Calculated properties

DFT (r2SCAN) predicts that Ru_Pt in trigonal Pt2Al3 in P-3m1 (site fraction 1/18) has a substitution energy of 1.36 eV.

DFT (r2SCAN) predicts that Zn_As in NaCl-type uranium monoarsenide (site fraction 1/16) (remark: doubtful: it includes the strain energy of another functional's geometry) has a substitution energy of 3.07 eV.

optPBE-vdW gives Bi_Sn (site 3 of 3) in orthorhombic Ca2AgZn3Sn4 in C222 (site fraction 1/12) (remark: doubtful: it includes the strain energy of another functional's geometry) a substitution energy of 0.24 eV.

hybrid DFT (HSE06) predicts that Bi_Sb in orthorhombic Cu3SbTe4 in Pmn2_1 (site fraction 1/4) (remark: doubtful: it includes the strain energy of another functional's geometry) has a substitution energy of 0.27 eV.

hybrid DFT (HSE06) predicts that Cd substituting for Ti in epsilon-Ti2N in P42/mnm (1 in 16) has a substitution energy of 4.36 eV.

r2SCAN+rVV10 predicts that S substituting for O (site 1 of 3) in RbScCr2O8 in C2/m (1 in 24) (remark: doubtful: it includes the strain energy of another functional's geometry) has a substitution energy of 2.87 eV.

optB86b-vdW predicts that Pt_Cu (site 3 of 3) in trigonal NiCu2Zn3 in P-3m1 (site fraction 1/12) (remark: doubtful: it includes the strain energy of another functional's geometry) has a substitution energy of -0.80 eV.

DFT (r2SCAN) predicts that Ag_Pt in trigonal PtTe2 (platinum ditelluride) in P-3m1 (site fraction 1/9) has a substitution energy of 1.45 eV.

hybrid DFT (HSE06) gives Li_Ga in tetragonal ordered Sc3In0.5Ga0.5 in P4/mmm (site fraction 1/4) (remark: doubtful: it includes the strain energy of another functional's geometry) a substitution energy of 2.15 eV.

vdW-DF-cx gives Co_Os in rhombohedral Li4OsH6 in R-3c (site fraction 1/4) (remark: doubtful: it includes the strain energy of another functional's geometry) a substitution energy of 0.78 eV.

DFT-PBEsol predicts that P substituting for S (next to 1 Mg and 3 Zn) in MgZn3S2Te2 in Pm (1 in 8) has a substitution energy of 1.82 eV.

DFT (LDA) predicts that Br substituting for S (site 2 of 2) in Y6As2PS3 in P-1 (1 in 9) (remark: doubtful: it includes the strain energy of another functional's geometry) has a substitution energy of 1.75 eV.

hybrid DFT (HSE06) predicts that Gd substituting for Ta in α-Ta2C in P-3m1 (1 in 18) (remark: doubtful: it includes the strain energy of another functional's geometry) has a substitution energy of 3.08 eV.

DFT-PBEsol gives Ir substituting for Nb in Sr2NbN3 in C2/c (1 in 4) a substitution energy of 5.19 eV.

rVV10 gives Pb_Ti in 1T-titanium(IV) selenide (site fraction 1/9) a substitution energy of 3.76 eV.

DFT-PBEsol predicts that Mn_Pt in monoclinic PtNiCu2Al6 in Cm (site fraction 1/4) has a substitution energy of 1.95 eV.

DFT (r2SCAN) gives P_As (site 1 of 2) in hexagonal Co2As (dicobalt arsenide) in P-62m (site fraction 1/9) (remark: doubtful) a substitution energy of -1.44 eV.

PET-OMat-S+D3(BJ) (machine-learned potential) gives Mn substituting for Cd in chalcopyrite CdGeAs2 in I-42d (1 in 8) a substitution energy of 0.38 eV.

AM05 gives Rh substituting for Nb in NbTe4 in C2/c (1 in 6) (remark: doubtful: it includes the strain energy of another functional's geometry) a substitution energy of 2.26 eV.

hybrid DFT (HSE06) gives Bi_Sb (site 2 of 3) in tetragonal In5AlSb6 in P-4m2 (site fraction 1/24) a substitution energy of 0.42 eV.

r2SCAN+D3(BJ)-ATM gives O_N (5-fold site) in orthorhombic K2BC3N3 in Fdd2 (site fraction 1/12) a substitution energy of -0.70 eV.

AM05 gives Sb_Si (site 1 of 2) in orthorhombic SrCaAuSi3 in Fmmm (site fraction 1/12) (remark: doubtful: it includes the strain energy of another functional's geometry) a substitution energy of 0.64 eV.

hybrid DFT (HSE06) gives Ti_Sc (site 2 of 3) in monoclinic Sc3InAl2N6 in Pm (site fraction 1/6) (remark: doubtful: it includes the strain energy of another functional's geometry) a substitution energy of 1.36 eV.

DFT (r2SCAN) predicts that Hf_Zr in rhombohedral ZrTaC2 in R-3m (site fraction 1/8) has a substitution energy of -0.15 eV.

hybrid DFT (HSE06) gives O_N (site 2 of 2) in hexagonal Hf4InN3 in P6_3/mmc (site fraction 1/18) a substitution energy of -0.43 eV.

AM05 gives Si_Ga (site 1 of 2) in monoclinic Cs3GaP2 in P2_1/c (site fraction 1/8) (remark: doubtful: it includes the strain energy of another functional's geometry) a substitution energy of 0.42 eV.

DFT-PBEsol predicts that Sb_P in monoclinic Fe2P2O7 (iron(II) diphosphate) in C2/m (site fraction 1/6) (remark: doubtful: the cells may differ in a second way, such as a distortion that only some of them made, so their differences needn't come from the stated change) has a substitution energy of 4.04 eV.

SevenNet-l3i5 (machine-learned potential) predicts that S_O (site 1 of 3) in thortveitite-type dicalcium diarsenate (site fraction 1/21) (remark: doubtful: the cell's symmetry or starting geometry may have kept it from a lower structure) has a substitution energy of 2.78 eV.

DFT (LDA) gives Ge_P (site 4 of 5) in monoclinic B6P5Sb in Cm (site fraction 1/10) (remark: doubtful: it includes the strain energy of another functional's geometry) a substitution energy of 1.81 eV.

DFT (r2SCAN) gives Be substituting for Ir in IrGe4 in P3121 (1 in 6) a substitution energy of 3.28 eV.

SCAN+rVV10 gives P_Si (site 3 of 5) in orthorhombic ordered Si0.5Ge0.5 in Pmm2 (site fraction 1/16) (remark: doubtful: it includes the strain energy of another functional's geometry) a substitution energy of 0.57 eV.

r2SCAN+D3(BJ) predicts that Cl_F in tetragonal BaMgBiF in P4/nmm (site fraction 1/8) has a substitution energy of 2.45 eV.